compound & space group & system & method & remark & formation enthalpy [eV atom⁻¹] \\
\hline
ZrTiNb₄N₆ & #5 & - & PET-OMAD-S (machine-learned potential) & - & -1.45 \\
Zr2Au2In & P4/mbm & - & DFT (PBE) & - & -0.50 \\
Co₃Sb₄O₆F₆ & #217 & - & PBE+U & - & -2.03 \\
WTaS₃Se & #8 & - & PBE+D3(BJ) & - & -0.95 \\
In3AlGaAs5 & Cm & - & DFT (PBEsol) & - & -0.26 \\
TaGaB₄ & #47 & - & MACE-MPA-0 (machine-learned potential) & doubtful: it relaxed to a cell whose proportions differ from the given one's by over 8% & -0.03 \\
SrMgNi₄O₈ & #119 & ferromagnetically ordered & AM05 & doubtful: it includes the strain energy of another functional's geometry & -1.24 \\
ordered In₀.₂₅Ga₀.₇₅Te & #156 & - & SevenNet-l3i5+D3(BJ) (machine-learned potential) & - & -0.29 \\